Calculations on Ir on Si's site in alpha-quartz SiO2 in P3221 (charge +2, spin 1/2, about C2 symmetry, nucleus: O with 2 Si at 1.59 to 1.64 Å, 3.36 Å from the atom with the most spin, mean of 2 alike) with hybrid DFT (HSE06) yield a ¹⁷O principal hyperfine coupling constant (smallest in magnitude) of 0.94 MHz, a ¹⁷O A-tensor eigenvalue of intermediate magnitude of 1.07 MHz, a ¹⁷O A-tensor eigenvalue of largest magnitude of -3.17 MHz and a core spin-polarisation contribution to A_iso(¹⁷O) of 0.91 MHz.
Calculations on a hafnium vacancy defect (v_Hf) in o-hafnia in Pca2_1 (charge -1, spin 1/2, about C1 symmetry, nucleus: O with 1 O at 1.32 Å and 1 Hf at 2.40 Å, part of the defect and with the most spin) with hybrid DFT (HSE06) (remark: the state is in doubt; the electron may be partly the host's own) yield a ¹⁷O principal hyperfine coupling constant (smallest in magnitude) of 49.4 MHz, a ¹⁷O A-tensor eigenvalue of intermediate magnitude of 52.1 MHz, a ¹⁷O A-tensor eigenvalue of largest magnitude of -266 MHz and a core spin-polarisation contribution to A_iso(¹⁷O) of 88.2 MHz.